Relaxed structures from a DFT study of Be on Al's site in InAlP2 (P-4m2)

They can include metastable forms and reference structures, such as a clean host or a free molecule. Learned potentials proposed many of the starting structures, and made any amorphous part.

A periodic cell (Al11BeIn12P24, charge -1), relaxed in r2SCAN with forces of up to 0.20 eV/Å left:
48
Lattice="-4.0164 -8.0328 -5.6938 4.0164 -8.0328 5.6938 -8.0328 4.0164 5.6938" pbc="T T T"
In -4.008 -7.981 -5.644
Al -5.969 -6.016 -2.862
Al -2.015 -9.998 -2.829
Be -2.01 -6.027 -2.839
P -2.011 -7.915 -1.656
P -2.011 -4.133 -1.654
P -6.022 -8.029 -1.552
P -1.99 -12.038 -1.543
P -6.032 -4.012 -1.54
In -4.009 -12.046 -0.002
In -3.961 -8.025 -0.049
In -0.057 -8.031 -0.048
In -8.032 -3.966 0.041
In -3.965 -4.021 -0.048
In -0.058 -4.02 -0.046
In 0.009 -12.091 0.052
P -4.012 -10.024 1.54
P 0.002 -10.023 1.543
P -4.02 -6.025 1.534
P -0.006 -6.025 1.537
P -4.037 -2.023 1.54
P -0.006 -2.021 1.538
P 0.123 -14.052 1.649
P -8.038 -6.021 1.551
P -8.16 -2.011 1.646
Al -2.002 -10.042 2.848
Al -6.024 -6.028 2.846
Al -2.015 -6.029 2.841
Al 1.998 -6.024 2.85
Al -6.08 -2.012 2.814
Al -2.017 -2.001 2.835
Al 2.008 -10.082 2.869
Al -6.02 -10.036 2.854
P -6.032 -4.014 4.139
P -2.011 -4.014 4.14
P -6.031 -0.008 4.14
P -6.022 -12.044 4.157
P -6.023 -8.031 4.158
P -2.023 -8.034 4.156
P 2.024 -8.04 4.153
In -4.022 -8.086 5.741
In 0.003 -8.031 5.695
In -4.025 -4.024 5.694
In -4.02 0.004 5.69
P -4.018 -2.009 7.247
P -4.013 -6.03 7.25
P 0.02 -6.021 7.254
Al -2.001 -6.021 8.55

A periodic cell (Al11BeIn12P24, charge +1), relaxed in r2SCAN with forces of up to 0.15 eV/Å left:
48
Lattice="-4.0164 -8.0328 -5.6938 4.0164 -8.0328 5.6938 -8.0328 4.0164 5.6938" pbc="T T T"
P -3.721 -6.449 -3.629
Al -5.975 -6.107 -2.725
P -2.464 -7.7 -2.095
P -2.047 -11.972 -1.559
P -2.002 -4.032 -1.626
P -6.123 -8.113 -1.492
P -6.027 -4.043 -1.533
In -4.055 -7.999 -0.058
In -11.997 -4.06 0.044
In -8.023 -3.959 0.041
In -3.975 -4.012 -0.041
P -3.996 -10.016 1.516
P -4.025 -6.018 1.531
P -0.075 -2.112 1.503
P -4.018 -2.033 1.541
P 0.008 -10.105 1.617
P -8.06 -6.002 1.556
P -0.03 -5.992 1.568
P -8.05 -1.962 1.59
Al -10.127 -5.936 2.723
Al -6.014 -10.058 2.821
Al -6.038 -6.037 2.808
Al -6.033 -1.975 2.807
Be -9.792 -1.745 2.824
Al -2.044 -10.076 2.882
Al -2.05 -6.054 2.862
Al 2.009 -5.996 2.87
Al -2.042 -2.047 2.855
P -5.994 -12.04 4.149
P -5.945 -8.051 4.119
P -1.98 -8.055 4.139
P -6.048 -4.019 4.1
P -6.027 0.003 4.127
P 2.042 -7.986 4.182
P -2.021 -4.049 4.153
In -7.981 -7.847 5.523
In -8.068 -0.037 5.605
In -3.953 -8.032 5.732
In 0.02 -8.043 5.714
In -4.021 -4.002 5.707
In -0.018 -4.034 5.727
In -4.09 0.003 5.737
In -7.799 -4.018 5.867
P -3.971 -6.001 7.249
P 0.086 -6.037 7.267
P -4.038 -2 7.268
Al -5.933 -6.005 8.599
Al -1.952 -6.012 8.553

A periodic cell (Al11BeIn12P24, atomic moments summing to 0.5 μB), relaxed in r2SCAN with forces of up to 0.17 eV/Å left:
48
Lattice="-4.0164 -8.0328 -5.6938 4.0164 -8.0328 5.6938 -8.0328 4.0164 5.6938" pbc="T T T"
Al -5.983 -6.015 -2.847
P -2.016 -7.918 -1.651
P -1.995 -12.038 -1.553
P -6.018 -8.033 -1.561
P -2.013 -4.126 -1.648
P -6.027 -4.007 -1.545
In 0.012 -16.016 0.016
In -4.009 -12.047 -0.002
In -8.025 -8.025 -0.012
In -3.974 -8.018 -0.045
In -8.028 -3.965 0.028
In -3.973 -4.02 -0.042
P -4 -10.023 1.531
P 0.005 -10.027 1.545
P -4.009 -6.022 1.535
P -0.006 -6.024 1.545
P -4.032 -2.02 1.538
P -0.01 -2.013 1.543
P -8.026 -6.018 1.561
P 0.114 -14.052 1.656
P -8.144 -2.009 1.66
Al -6.004 -10.036 2.838
Al -10.04 -5.98 2.845
Al -6.008 -6.027 2.841
Be -10.039 -2.006 2.833
Al -6.06 -2.013 2.826
Al -2.027 -2.007 2.842
Al -2.005 -10.041 2.85
Al -2.019 -6.031 2.851
P -6.013 -12.036 4.149
P 2.021 -8.041 4.141
P -6.02 -4.022 4.139
P -2.002 -4.017 4.137
P -6.017 -0.002 4.139
P -6.016 -8.037 4.15
P -2.014 -8.038 4.152
In -8.077 -4.008 5.625
In -8.075 -0.005 5.628
In -8.02 -8.073 5.71
In -4.018 -8.08 5.726
In 0.006 -8.034 5.694
In -4.014 -4.019 5.686
P 0.029 -6.022 7.245
P -4.007 -2.003 7.25
P -3.995 -6.024 7.257
Al -6.01 -6.066 8.543
Al -1.98 -6.021 8.547
Al -6.023 -2.008 8.528

A periodic cell (Al11BeIn12P24, charge +1), relaxed in r2SCAN with forces of up to 0.14 eV/Å left:
48
Lattice="-4.0164 -8.0328 -5.6938 4.0164 -8.0328 5.6938 -8.0328 4.0164 5.6938" pbc="T T T"
Al -6.028 -5.94 -2.888
Be -2.295 -5.711 -2.877
P -1.563 -7.665 -2.178
P -5.988 -8.019 -1.664
P -2.002 -11.917 -1.646
P -2.079 -3.966 -1.637
P -6.064 -3.959 -1.541
In -0.064 -3.969 -0.084
In -0.036 -15.955 0.006
In -0.06 -11.998 -0.021
In -8.059 -4.039 0.027
In -4.016 -3.944 -0.041
In -4.253 -7.98 0.121
P -4.001 -10.045 1.515
P -0.049 -9.946 1.477
P -7.951 -6.126 1.454
P -3.981 -5.959 1.534
P -0.013 -5.976 1.494
P -0.019 -1.961 1.476
P -0.003 -13.945 1.561
P -4.083 -1.992 1.566
P -8.322 -2.404 2.032
Al -9.983 -5.929 2.656
Al -6.026 -10.091 2.828
Al -2.006 -10.014 2.829
Al 1.93 -9.965 2.845
Al -6.005 -6.057 2.829
Al -1.979 -6.024 2.84
Al -2.009 -2.031 2.788
Al -6.057 -2.098 2.939
P -6.069 -8.081 4.117
P 1.98 -7.941 4.12
P -1.993 -4.016 4.114
P -6.021 -0.038 4.128
P -6.043 -12.064 4.151
P -2.022 -8.043 4.168
P -5.929 -4.107 4.177
In -4.091 -7.905 5.625
In 0.034 -4.005 5.621
In -8.022 -3.933 5.589
In -3.98 -0.096 5.625
In 0.006 -8.009 5.717
In -3.946 -4.093 5.72
P -0.008 -5.978 7.226
P -4.005 -2.058 7.223
P -4.024 -6.074 7.326
Al -6.039 -1.933 8.491
Al -1.975 -6.046 8.564

A periodic cell (Al23BeIn24P48, charge -1), relaxed in r2SCAN:
96
Lattice="0 8.0328 11.3876 8.0328 -12.0491 0 8.0328 12.0491 0" pbc="T T T"
In 8.045 -11.995 0.04
In 8.045 -8.088 0.044
In 4.016 -4.008 0.003
In 8.032 -4.027 0.004
In 12.051 -4.026 0.005
In 4.007 0.055 0.041
In 4.008 3.962 0.044
In 8.029 4.011 0
In 12.055 4.011 -0.001
In 8.035 8.042 0.003
P 4.013 -2.001 1.548
P 8.033 -2.01 1.548
P 12.05 -2.008 1.547
P 8.033 6.026 1.549
P 12.048 6.024 1.549
P 8.036 10.049 1.548
P 8.145 -10.044 1.636
P 8.036 -6.034 1.55
P 3.904 2.007 1.637
P 8.019 2.007 1.558
P 12.064 2.007 1.557
P 4.013 6.016 1.551
Al 6.028 -6.03 2.847
Al 6.018 -2.004 2.846
Al 10.04 -2.018 2.847
Al 5.969 2.007 2.826
Al 10.041 2.009 2.846
Al 14.111 2.007 2.827
Al 6.018 6.018 2.848
Al 10.039 6.035 2.85
Al 6.029 10.044 2.847
Al 10.04 -6.081 2.869
Be 2.006 2.007 2.852
Al 10.04 10.098 2.866
P 6.027 -4.017 4.141
P 10.042 -4.035 4.137
P 6.019 0.002 4.141
P 10.043 -0.004 4.145
P 14.066 0.001 4.141
P 2.011 0.112 4.055
P 2.01 3.904 4.059
P 6.02 4.012 4.143
P 10.043 4.021 4.148
P 14.067 4.013 4.142
P 6.026 8.031 4.142
P 10.043 8.053 4.139
In 8.037 -4.023 5.697
In 3.965 0.012 5.651
In 8.024 -0.002 5.69
In 12.061 -0.001 5.69
In 0.054 4.002 5.655
In 3.966 4.003 5.654
In 8.023 4.019 5.693
In 12.063 4.018 5.693
In 4.014 8.025 5.697
In 8.036 8.041 5.696
In 12.049 8.042 5.696
In 8.087 12.06 5.65
P 8.039 -6.042 7.234
P 8.035 -2.01 7.243
P 4.017 2.005 7.238
P 8.035 2.008 7.245
P 12.046 2.008 7.246
P 4.01 6.008 7.235
P 8.03 6.03 7.248
P 12.052 6.029 7.247
P 4.015 10.039 7.242
P 8.036 10.056 7.235
P 12.047 10.057 7.235
P 8.032 14.052 7.238
Al 6.021 -2.004 8.539
Al 6.02 2 8.54
Al 10.039 1.998 8.55
Al 2.007 6.03 8.545
Al 6.012 6.026 8.541
Al 10.04 6.027 8.544
Al 14.068 6.027 8.541
Al 6.027 10.046 8.538
Al 10.041 10.044 8.534
Al 6.026 14.05 8.539
Al 10.04 14.054 8.531
Al 10.04 -2.01 8.551
P 6.041 -0.005 9.846
P 10.043 -0.004 9.847
P 2.009 4.012 9.834
P 6.026 4.013 9.834
P 10.042 4.016 9.835
P 14.058 4.014 9.834
P 2.011 8.033 9.845
P 6.011 8.038 9.839
P 10.041 8.038 9.838
P 14.073 8.038 9.84
P 6.012 12.045 9.846
P 10.042 12.048 9.839
In 8.025 8.038 11.386
In 12.058 8.038 11.385

A periodic cell (Al23BeIn24P48, charge +1), relaxed in r2SCAN:
96
Lattice="0 8.0328 11.3876 8.0328 -12.0491 0 8.0328 12.0491 0" pbc="T T T"
In 8.002 -11.966 0.015
In 7.939 -8.016 0.017
In 12.039 -4.026 0.004
In 3.982 -0.023 0.045
In 8.017 0.023 0.002
In 8.013 4.021 0.042
P 7.99 -5.991 1.535
P 4.1 -2.1 1.473
P 8.055 -1.996 1.531
P 12.059 -2.015 1.547
P 12.024 6.012 1.538
P 8.052 10.08 1.518
P 8.009 -9.977 1.577
P 7.936 2.008 1.58
P 11.992 2.005 1.555
P 3.978 6.001 1.605
P 8.015 6.051 1.555
P 3.699 1.605 2.046
Al 10.127 10.127 2.702
Al 5.991 -6.016 2.84
Al 6.06 -2.037 2.838
Al 10.046 -1.995 2.841
Al 14.026 2.067 2.807
Be 1.698 2.293 2.849
Al 10.027 6.083 2.844
Al 6.051 10.017 2.817
Al 9.96 -6.01 2.877
Al 9.98 2.044 2.852
Al 6.022 5.998 2.863
Al 5.955 1.935 2.959
P 2.467 0.354 3.569
P 6.018 -4.025 4.147
P 10.023 -3.99 4.142
P 10.069 0.022 4.127
P 14.073 0.016 4.076
P 1.927 4.028 4.104
P 14.009 4.035 4.146
P 10.005 4.064 4.143
P 6.005 8.026 4.125
P 10.045 8.147 4.096
P 6.121 -0.07 4.189
P 5.983 3.998 4.16
In 4.041 0.055 5.617
In 8.035 8.033 5.642
In 7.999 -7.963 5.668
In 8.019 -4.01 5.701
In 8.106 -0.017 5.729
In 12.055 0.014 5.686
In 3.926 4.033 5.657
In 8.002 4.032 5.699
In 12.01 4.05 5.697
In 3.997 8.037 5.687
In 12.03 8.059 5.677
In 7.772 12.101 5.857
P 3.988 2.026 7.214
P 8.036 2.012 7.237
P 12.036 2.023 7.237
P 3.984 6.032 7.232
P 8.011 6.055 7.237
P 12.019 6.059 7.243
P 8.026 10.022 7.238
P 4.003 10.052 7.233
P 12.006 10.094 7.188
P 8.006 -6.005 7.266
P 8.027 -2.017 7.263
P 8.019 14.135 7.264
Al 5.985 -1.975 8.513
Al 10.031 -2.036 8.543
Al 6.007 2.017 8.5
Al 10.027 2.026 8.539
Al 1.99 6.036 8.546
Al 5.989 6.05 8.526
Al 10.017 6.044 8.54
Al 14.025 6.057 8.545
Al 5.986 10.035 8.547
Al 10.039 10.062 8.54
Al 10.042 14.055 8.545
Al 5.983 14.083 8.561
P 5.976 0.025 9.808
P 9.948 -0.017 9.829
P 1.995 4.014 9.822
P 6.036 4.022 9.781
P 10.039 4.025 9.836
P 14.047 4.036 9.842
P 10.023 8.054 9.833
P 14.032 8.074 9.826
P 9.998 12.055 9.845
P 1.992 8.035 9.86
P 5.987 8.054 9.86
P 6 12.036 9.866
In 4.035 3.949 11.321
In 3.92 12.207 11.295
In 8.014 4.035 11.367
In 12.034 8.037 11.383
In 12.019 12.036 11.384
In 8.032 16.087 11.383

A periodic cell (Al23BeIn24P48, atomic moments summing to 0.6 μB), relaxed in r2SCAN:
96
Lattice="0 8.0328 11.3876 8.0328 -12.0491 0 8.0328 12.0491 0" pbc="T T T"
In 8.042 -11.988 0.025
In 8.043 -8.089 0.029
In 4.006 0.059 0.028
In 4.005 3.961 0.029
P 8.036 -6.04 1.546
P 4.012 -1.993 1.544
P 8.031 -2.009 1.543
P 12.049 -2.008 1.543
P 4.013 6.012 1.545
P 8.03 6.029 1.543
P 12.048 6.027 1.545
P 8.035 10.058 1.545
P 8.142 -10.042 1.636
P 3.9 2.009 1.637
P 8.017 2.011 1.556
P 12.065 2.009 1.554
Al 6.027 -6.025 2.839
Al 6.017 -2.002 2.838
Al 10.039 -2.018 2.839
Be 2.003 2.011 2.829
Al 5.968 2.011 2.822
Al 10.04 2.012 2.839
Al 14.108 2.011 2.825
Al 6.019 6.023 2.841
Al 10.037 6.04 2.84
Al 6.027 10.046 2.838
Al 10.04 -6.08 2.857
Al 10.039 10.102 2.856
P 6.026 -4.014 4.137
P 10.041 -4.037 4.13
P 6.018 0.003 4.135
P 10.041 -0.003 4.137
P 14.065 0.002 4.135
P 2.008 0.115 4.052
P 2.008 3.906 4.055
P 6.019 4.017 4.138
P 10.042 4.026 4.141
P 14.065 4.019 4.137
P 6.026 8.035 4.138
P 10.042 8.059 4.132
In 3.964 0.017 5.64
In 0.051 4.002 5.644
In 3.965 4.006 5.642
In 8.084 12.064 5.639
In 8.036 -4.022 5.686
In 8.023 0.003 5.68
In 12.059 0.001 5.679
In 8.023 4.021 5.684
In 12.06 4.017 5.683
In 4.013 8.027 5.684
In 8.036 8.045 5.686
In 12.047 8.045 5.685
P 8.038 -6.041 7.228
P 8.032 -2.008 7.236
P 4.016 2.009 7.234
P 8.032 2.009 7.242
P 12.045 2.007 7.243
P 4.009 6.011 7.23
P 8.03 6.031 7.243
P 12.052 6.029 7.24
P 4.014 10.041 7.236
P 8.035 10.06 7.231
P 12.045 10.059 7.23
P 8.035 14.055 7.236
Al 6.019 -2.001 8.53
Al 10.039 -2.008 8.538
Al 6.018 2.005 8.533
Al 10.037 2.004 8.54
Al 2.006 6.031 8.535
Al 6.012 6.029 8.534
Al 10.04 6.031 8.534
Al 14.066 6.028 8.533
Al 6.025 10.048 8.531
Al 10.039 10.047 8.528
Al 6.026 14.053 8.531
Al 10.041 14.058 8.529
P 6.04 -0.003 9.841
P 10.041 -0.003 9.839
P 2.009 4.019 9.833
P 6.026 4.017 9.831
P 10.04 4.018 9.833
P 14.057 4.015 9.83
P 2.009 8.037 9.839
P 6.011 8.042 9.835
P 10.039 8.038 9.833
P 14.071 8.039 9.835
P 6.01 12.048 9.841
P 10.041 12.051 9.835
In 4.016 4.029 11.382
In 8.03 4.006 11.384
In 12.05 4.008 11.382
In 8.024 8.041 11.378
In 12.054 8.041 11.376
In 8.027 12.046 11.377
In 12.054 12.047 11.378
In 8.033 16.08 11.381

A periodic cell (Al11BeIn12P24, charge +1), relaxed in HSE06 with forces of up to 0.15 eV/Å left:
48
Lattice="-4.0164 -8.0328 -5.6938 4.0164 -8.0328 5.6938 -8.0328 4.0164 5.6938" pbc="T T T"
Al -6.027 -5.934 -2.892
Be -2.29 -5.719 -2.877
P -1.547 -7.667 -2.173
P -5.984 -8.017 -1.667
P -1.996 -11.917 -1.645
P -2.07 -3.974 -1.636
P -6.07 -3.957 -1.535
In -0.065 -3.964 -0.084
In -4.014 -3.938 -0.051
In -0.034 -15.963 0.01
In -0.07 -12.003 -0.009
In -8.062 -4.036 0.028
In -4.276 -7.979 0.14
P -7.952 -6.127 1.444
P -4.001 -10.052 1.51
P -0.048 -9.943 1.471
P -0.009 -5.968 1.484
P -3.979 -5.946 1.529
P -0.015 -1.963 1.48
P -0.001 -13.959 1.558
P -4.081 -1.994 1.563
P -8.322 -2.416 2.031
Al -9.977 -5.928 2.658
Al -6.023 -10.092 2.834
Al -2.006 -10.014 2.829
Al -6.006 -6.048 2.826
Al -1.973 -6.029 2.835
Al -2.006 -2.035 2.79
Al 1.925 -9.968 2.853
Al -6.058 -2.103 2.934
P -6.09 -8.073 4.119
P 1.982 -7.942 4.13
P -1.993 -4.024 4.119
P -6.029 -0.041 4.125
P -6.043 -12.067 4.157
P -2.014 -8.043 4.172
P -5.928 -4.104 4.191
In -4.092 -7.877 5.595
In 0.038 -4.008 5.617
In -8.022 -3.93 5.594
In -3.984 -0.096 5.615
In 0.009 -8.011 5.719
In -3.943 -4.087 5.729
P -0.009 -5.977 7.22
P -4.004 -2.049 7.226
P -4.032 -6.081 7.322
Al -6.042 -1.935 8.496
Al -1.979 -6.046 8.56

A periodic cell (Al11BeIn12P24, net moment 1 μB), relaxed in HSE06:
48
Lattice="-4.0164 -8.0328 -5.6938 4.0164 -8.0328 5.6938 -8.0328 4.0164 5.6938" pbc="T T T"
Al -5.987 -6.016 -2.853
P -6.015 -8.028 -1.553
P -2.018 -7.918 -1.643
P -2.018 -4.125 -1.64
P -2.004 -12.039 -1.55
P -6.025 -4.013 -1.542
In -4.013 -12.043 0.002
In -8.027 -8.024 -0.008
In -3.972 -8.022 -0.039
In -8.023 -3.958 0.034
In -3.975 -4.021 -0.038
P -4.007 -10.024 1.534
P 0.007 -10.037 1.55
P -8.025 -6.014 1.545
P -4.019 -6.024 1.532
P 0 -6.026 1.541
P -4.027 -2.022 1.535
P 0 -2.007 1.543
P -8.143 -2.006 1.649
P 0.119 -14.05 1.655
Al -6.01 -10.038 2.846
Al -10.028 -5.978 2.849
Al -6.017 -6.022 2.844
Al -2.022 -6.029 2.845
Be -10.031 -2.005 2.831
Al -6.063 -2.01 2.817
Al -2.023 -2.002 2.843
Al -2.011 -10.043 2.855
P 2.011 -8.038 4.15
P -6.019 -4.013 4.145
P -2.002 -4.016 4.137
P -6.019 -0.005 4.144
P -6.006 -12.043 4.155
P -6.006 -8.033 4.155
P -2.009 -8.034 4.151
In -8.077 -4.013 5.62
In -8.077 -0.003 5.622
In -8.02 -11.998 5.696
In -8.02 -8.072 5.692
In -4.009 -8.085 5.73
In 0 -8.034 5.702
In -4.012 -4.025 5.69
P -4.002 -6.033 7.246
P 0.021 -6.018 7.242
P -4.004 -2.006 7.237
Al -1.991 -6.025 8.545
Al -6.014 -2.009 8.528
Al -6.004 -6.066 8.552

A periodic cell (Al11BeIn12P24, charge -1), relaxed in HSE06:
48
Lattice="-4.0164 -8.0328 -5.6938 4.0164 -8.0328 5.6938 -8.0328 4.0164 5.6938" pbc="T T T"
In -4.007 -7.982 -5.644
Al -5.973 -6.016 -2.857
Al -2.014 -9.998 -2.831
Be -2.01 -6.026 -2.84
P -6.025 -8.033 -1.553
P -2.012 -7.92 -1.646
P -2.011 -4.128 -1.645
P -1.993 -12.039 -1.543
P -6.038 -4.01 -1.537
In -4.008 -12.046 0
In -3.969 -8.021 -0.047
In -0.05 -8.028 -0.044
In -8.036 -3.967 0.045
In -3.971 -4.021 -0.048
In -0.05 -4.019 -0.044
In 0.009 -12.093 0.05
P -4.01 -10.023 1.534
P 0 -10.026 1.539
P -8.038 -6.024 1.547
P -4.018 -6.022 1.534
P -0.007 -6.024 1.537
P -4.034 -2.022 1.536
P -0.008 -2.018 1.537
P 0.114 -14.054 1.644
P -8.152 -2.009 1.641
Al -2.002 -10.042 2.848
Al -6.024 -6.03 2.844
Al -2.015 -6.031 2.844
Al 2 -6.025 2.849
Al -6.075 -2.014 2.82
Al -2.018 -2.006 2.838
Al 2.01 -10.083 2.865
Al -6.018 -10.036 2.851
P -6.029 -4.019 4.14
P -2.011 -4.018 4.145
P -6.027 -0.005 4.139
P -6.021 -12.043 4.155
P -6.025 -8.032 4.156
P -2.023 -8.036 4.16
P 2.023 -8.041 4.153
In -4.027 -8.081 5.744
In 0.005 -8.034 5.694
In -4.025 -4.02 5.695
In -4.018 0.005 5.69
P -4.01 -6.024 7.245
P 0.02 -6.022 7.246
P -4.017 -2.005 7.243
Al -1.998 -6.02 8.548

A periodic cell (Al11BeIn12P24, charge +1), relaxed in DD-RSH-CAM:
48
Lattice="-4.0164 -8.0328 -5.6938 4.0164 -8.0328 5.6938 -8.0328 4.0164 5.6938" pbc="T T T"
Al -6.029 -5.934 -2.891
Be -2.295 -5.715 -2.875
P -1.555 -7.664 -2.177
P -1.996 -11.915 -1.652
P -5.978 -8.016 -1.674
P -2.069 -3.969 -1.642
P -6.07 -3.956 -1.541
In -0.065 -3.964 -0.084
In -4.013 -3.937 -0.051
In -0.034 -15.963 0.009
In -0.07 -12.001 -0.01
In -8.061 -4.032 0.029
In -4.256 -7.979 0.129
P -7.95 -6.128 1.447
P -4 -10.051 1.513
P -0.049 -9.943 1.476
P -0.01 -5.968 1.489
P -3.978 -5.945 1.533
P -0.015 -1.963 1.486
P -0.005 -13.958 1.562
P -4.082 -1.994 1.57
P -8.326 -2.41 2.038
Al -9.976 -5.926 2.658
Al -6.021 -10.092 2.834
Al -2.006 -10.013 2.829
Al -6.005 -6.049 2.826
Al -1.973 -6.03 2.836
Al -2.007 -2.036 2.792
Al 1.925 -9.965 2.853
Al -6.06 -2.105 2.934
P -6.089 -8.074 4.114
P 1.982 -7.94 4.124
P -1.994 -4.025 4.114
P -6.029 -0.042 4.118
P -6.043 -12.067 4.152
P -2.016 -8.044 4.17
P -5.929 -4.105 4.187
In -4.093 -7.895 5.604
In 0.039 -4.007 5.616
In -8.027 -3.93 5.593
In -3.981 -0.097 5.612
In 0.008 -8.011 5.719
In -3.942 -4.091 5.732
P -0.01 -5.976 7.224
P -4.004 -2.049 7.232
P -4.032 -6.088 7.329
Al -6.043 -1.934 8.495
Al -1.979 -6.047 8.56

A periodic cell (Al11BeIn12P24, net moment 1 μB), relaxed in DD-RSH-CAM:
48
Lattice="-4.0164 -8.0328 -5.6938 4.0164 -8.0328 5.6938 -8.0328 4.0164 5.6938" pbc="T T T"
Al -5.987 -6.016 -2.853
P -2.003 -12.039 -1.557
P -6.014 -8.028 -1.559
P -2.017 -7.919 -1.65
P -2.018 -4.125 -1.647
P -6.024 -4.013 -1.548
In -4.012 -12.043 0.001
In -8.026 -8.024 -0.009
In -3.97 -8.022 -0.04
In -8.023 -3.957 0.032
In -3.974 -4.021 -0.039
P -4.007 -10.024 1.539
P -4.019 -6.024 1.537
P 0 -6.026 1.546
P -4.027 -2.022 1.541
P -0.001 -2.007 1.548
P 0.007 -10.037 1.555
P -8.026 -6.013 1.552
P 0.118 -14.05 1.661
P -8.143 -2.006 1.657
Al -6.009 -10.038 2.847
Al -6.016 -6.022 2.845
Al -2.022 -6.029 2.844
Be -10.032 -2.005 2.832
Al -6.061 -2.01 2.818
Al -2.023 -2.002 2.843
Al -2.01 -10.043 2.855
Al -10.03 -5.979 2.85
P -6.007 -12.043 4.15
P -6.007 -8.033 4.15
P -2.009 -8.034 4.144
P 2.012 -8.037 4.143
P -6.019 -4.013 4.139
P -2.002 -4.016 4.131
P -6.02 -0.005 4.138
In -8.079 -4.014 5.62
In -8.078 -0.003 5.623
In -8.021 -11.998 5.697
In -8.021 -8.073 5.693
In -4.008 -8.085 5.728
In 0.001 -8.034 5.701
In -4.012 -4.025 5.689
P 0.021 -6.018 7.247
P -4.004 -2.006 7.244
P -4.002 -6.034 7.252
Al -1.99 -6.025 8.546
Al -6.015 -2.009 8.528
Al -6.005 -6.065 8.553

A periodic cell (Al11BeIn12P24, charge -1), relaxed in DD-RSH-CAM with forces of up to 0.16 eV/Å left:
48
Lattice="-4.0164 -8.0328 -5.6938 4.0164 -8.0328 5.6938 -8.0328 4.0164 5.6938" pbc="T T T"
In -4.007 -7.981 -5.642
Al -5.969 -6.017 -2.862
Al -2.015 -9.999 -2.829
Be -2.01 -6.027 -2.839
P -2.011 -7.916 -1.662
P -2.011 -4.134 -1.659
P -6.022 -8.03 -1.558
P -1.99 -12.038 -1.549
P -6.032 -4.013 -1.545
In -4.008 -12.046 0
In -3.96 -8.025 -0.048
In -0.056 -8.03 -0.047
In -8.031 -3.966 0.042
In -3.964 -4.02 -0.047
In -0.057 -4.019 -0.045
In 0.01 -12.09 0.053
P -4.013 -10.023 1.544
P 0.002 -10.022 1.547
P -4.021 -6.024 1.538
P -0.007 -6.025 1.54
P -4.037 -2.022 1.544
P -0.007 -2.02 1.542
P -8.038 -6.02 1.555
P -8.161 -2.01 1.649
P 0.122 -14.051 1.653
Al -2.002 -10.043 2.848
Al -6.025 -6.028 2.846
Al -2.016 -6.029 2.841
Al -6.08 -2.013 2.815
Al -2.017 -2.002 2.835
Al 2.008 -10.083 2.87
Al -6.02 -10.037 2.854
Al 1.997 -6.024 2.85
P 2.024 -8.041 4.147
P -6.032 -4.015 4.133
P -2.011 -4.014 4.134
P -6.031 -0.008 4.134
P -6.022 -12.044 4.151
P -6.024 -8.031 4.153
P -2.023 -8.035 4.15
In -4.021 -8.086 5.742
In 0.004 -8.031 5.696
In -4.024 -4.024 5.695
In -4.019 0.005 5.691
P -4.013 -6.029 7.254
P 0.019 -6.02 7.257
P -4.019 -2.008 7.251
Al -2.001 -6.021 8.55
